GGA-PBE gives MgZn₂O₃ (Cm, monoclinic) (under uniaxial strain of +2.4% in the [100] direction, other dimensions fixed) (remark: doubtful: the differences between the cells may be largely numerical noise or rounding) a hole mass (harmonic mean over directions) of 0.742 m_e.

vdW-DF-cx predicts that GeSiO₄ (C2/m, monoclinic) (at a pressure of 1.5 GPa) has a hole mass (harmonic mean over directions) of 1.274 m_e.